DFT results

DFT (r2SCAN) predicts that B4Nb2V (space group Immm) has an atomic volume of 10 Å³/atom.
DFT (r2SCAN) predicts that Ga3La2Rh4Y (space group P-4m2) has an imaginary part of the interband dielectric function at 3 eV of 17 and an imaginary part of the interband dielectric function at 5 eV of 6.4.
r2SCAN+U predicts that CaMo2O9P2 (space group Pnma) has an average Bader volume per Ca atom of 12.7 Å^3, an average Bader volume per Mo atom of 13.5 Å^3, an average Bader volume per P atom of 2.8 Å^3 and an average Bader volume per O atom of 14.9 Å^3.
r2SCAN+U gives Li4FeSbO6 (space group C2) a total magnetic moment per atom of 0.0 μB per atom.
DFT (r2SCAN) gives B3Ca4NdO10 (space group Cm) an E_f of -3.2 eV atom⁻¹.
r2SCAN+rVV10 predicts that BaZnMnSe3 (space group Cmcm) has a largest sphere-integrated spin magnetisation of 4.46 μB and an energy of the lowest competing magnetic order relative to the lowest altermagnetic order of -0.5 meV per magnetic atom.
DFT (r2SCAN) predicts that UFe4Al8 (space group I4/mmm) has an EFG Vzz (Fe) of -3.46 ×10²¹ V/m² and a (Vxx − Vyy)/Vzz at the Fe site of 0.07.
DFT (r2SCAN) gives MgPt2Y (space group P4/mmm) a shortest Mg–Pt bond length of 2.80 Å and a shortest Y–Pt bond length of 2.98 Å.